trigonal Al₉MoRhW (P312); MACE-MPA-0 (machine-learned potential); lowest zone-centre optic mode frequency (negative when imaginary) 92.49 cm^-1
rock salt OSr (Fm3̄m), shear strain of +1.2% between the [001] and [110] directions; HSE06+BSE; refractive index at 589 nm including excitonic effects 2.083; vs experiment: unstrained OSr (Fm-3m): refractive index 1.87 (average index)